According to PBE, AsIn (I4̄m2) has a density of states N(E) averaged over approximately EF ± 0.4 eV of 0.405 states/eV per atom.